Computed values

Formula & Space group & System & Theory & Remark & Result \\
\hline
Ca2N2I & C2/c & (010) surface, 8.1 Å film & optPBE-vdW & doubtful: it includes the strain energy of another functional's geometry & surface energy 0.6 J/m2 \\
LaY2Ni4Zn2 & C2/m & - & GGA-PBEsol & - & lowest optical phonon at the zone centre (negative if imaginary) 69.29 cm⁻¹ \\
Ru$_{2}$Al$_{3}$(110) & I4/mmm, tetragonal & 8.7 Å slab & HSE & doubtful: it includes the strain energy of another functional's geometry & surface energy 2.3 J/m2 \\
MgCr$_{5}$TeSe$_{7}$ & R3m, rhombohedral & - & HSE & - & net moment 1.1 μB/atom \\
Ca$_{2}$MgPt$_{4}$Al$_{3}$ & P$\bar{4}$m2, tetragonal & neutral Va$_\text{Pt}$ center (site 3 of 3), pure-element reservoirs, 40-atom supercell & HSE & doubtful: it includes the strain energy of another functional's geometry & defect formation energy 2.9 eV \\
HfSnPtSe6 & - & Sb substituting for Sn in a sheet, 1 in 4 & HISS & - & net spin moment of the cell 1 μB; largest spin moment on one atom 0.118 μB \\
HfTa$_{5}$Mn$_{6}$(010) & Cmmm, orthorhombic & 19.4 Å slab & GGA-PBEsol & - & net moment 0.2 μB/atom \\
InBiTe$_{2}$(11$\bar{2}$0) & R$\bar{3}$m, rhombohedral & 9.0 Å slab & HSE & - & calculated smallest direct gap 0.717 eV \\
Mg$_{2}$Al$_{3}$B$_{10}$ & P6/mmm, hexagonal & - & SCAN+rVV10 & - & density of states within about 0.4 eV of the Fermi level 0.088 states/eV per atom \\
Ba2Pt3CuGe4 & C222 & Co substituting for Pt (4-fold site), 1 in 9 & r²SCAN & - & density of states within about 0.4 eV of the Fermi level 0.517 states/eV per atom \\
FeAuZn & P4/nmm & (001) surface, 9.5 Å film & GGA-PBEsol & - & work function 4.9 eV \\
La$_{3}$PtTe$_{2}$ & - & (100) surface slab, ca. 9 Å thick, in the ordered crystal's own setting, outermost Te sites occupied by S & HSE & - & calculated band gap 0.0 eV \\